Computed values

formula, symmetry, theory, remark, "energy of mixing ΔE_mix (reference states: NaSr4B3N6 and NaPb4B3N6, both in space group Im-3m) [meV/atom]"
NaSrPb3B3N6, R-3m, PBEsol, doubtful: the cell and its end members may not have kept one structure, -6.366
NaSr2Pb2B3N6, "Fmmm, no. 69", HISS, doubtful: the cell and its end members may not have kept one structure, -8.034